Computed values

Ge–Si bond cleavage in Ge(SiH3)(OH)2-SiH3 (a cluster model of SiGe) by OH⁻ in aqueous solution, no extra explicit waters, [etchant] = 1 mol/L, by an associative mechanism / ωB97M-V/SMD//B3LYP-D4 (remark: this method missed its lab check; with so few waters the separated reactants lie too high, so the etchant seems too reactive) / ΔEel(separated reactants → reactant complex) -57.7 kJ/mol / electronic energy of the first transition structure (Ge–O formation accompanied by H transfer) measured from the reactants at infinite separation -34.5 kJ/mol / first-intermediate (adduct) electronic energy relative to the free reactants -59.7 kJ/mol / Eel(TS2, Ge–Si cleavage) − Eel(separated reactants) -19.2 kJ/mol / electronic energy change from the isolated reactants to the second intermediate (bond cleaved, center bearing a new group) -18.6 kJ/mol / electronic energy ΔE of the third TS (transfer of H) measured from the isolated reactants 8.6 kJ/mol